DFT results

| formula | space group | case | functional | remark | result |
|---|---|---|---|---|---|
| GeIr3Mn2 | P63/mmc, no. 194 | - | PBEsol+SOC | not the ground state | DOS within ~0.4 eV of EF 0.813 states/eV per atom; maximum atom-resolved spin moment 3.887 μB; largest absolute orbital contribution to an atom's magnetic moment 0.033 μB |
| TiFeCoSi | P4222 | - | r2SCAN meta-GGA | - | DOS within ~0.4 eV of EF 0.393 states/eV per atom; spin polarisation in the vicinity of the Fermi level 71.16 %; maximum atom-resolved spin moment 0.791 μB |
| GePdTi | Pnma, no. 62 | - | OFR2 | - | DOS within ~0.4 eV of EF 0.457 states/eV per atom |
| Ni5Pd5Ta2 | Pmmm, no. 47 | - | revTPSS | - | DOS within ~0.4 eV of EF 0.795 states/eV per atom |
| Au2SiTe3 | Cm | - | WC | - | DOS within ~0.4 eV of EF 0.388 states/eV per atom |
| Ag3AuIn8 | I4122, no. 98 | - | BEEF-vdW | doubtful | DOS within ~0.4 eV of EF 0.364 states/eV per atom |
| Mn6Mo2NbSi3 | C2/m, no. 12 | - | HISS | - | DOS within ~0.4 eV of EF 0.561 states/eV per atom |
| Fe14CoNi | I4/mmm | +2% biaxial strain in the (001) plane | PBEsol+SOC | - | DOS within ~0.4 eV of EF 0.938 states/eV per atom; maximum atom-resolved spin moment 2.457 μB; largest absolute orbital contribution to an atom's magnetic moment 0.075 μB |
| FePbSn | Ima2, no. 46 | ferromagnetically ordered | DFT-LDA | - | DOS within ~0.4 eV of EF 0.803 states/eV per atom; spin polarisation in the vicinity of the Fermi level -37.54 %; maximum atom-resolved spin moment 2.353 μB |
| CrTi2HfC2N2 | Cm | Cm order with 29% unlike pairs | MS1 | - | DOS within ~0.4 eV of EF 0.192 states/eV per atom; spin polarisation in the vicinity of the Fermi level -28.53 %; maximum atom-resolved spin moment 2.491 μB |
| TaMo3Ru10Co2 | I4/mmm | at 5 GPa | N12 | - | DOS within ~0.4 eV of EF 0.999 states/eV per atom |
| B2Al4N5As | P3m1 | - | HSE06 hybrid DFT | - | DOS within ~0.4 eV of EF 0.061 states/eV per atom |
| ordered Zr0.5Ti0.5AsSe | Imm2, no. 44 | - | GGA-PBEsol | - | DOS within ~0.4 eV of EF 0.210 states/eV per atom |
| Zr3PdSi3 | C2/m | +3% biaxial strain in the (001) plane | N12 | - | DOS within ~0.4 eV of EF 0.482 states/eV per atom |
| C2Ge5Pb3Si4 | R3m, no. 160 | - | r2SCAN meta-GGA | - | DOS within ~0.4 eV of EF 0.178 states/eV per atom |
| ordered Sn1.5Si1.5C4 | R3m, no. 160 | pressure: 3 GPa | r2SCAN meta-GGA | - | DOS within ~0.4 eV of EF 0.036 states/eV per atom |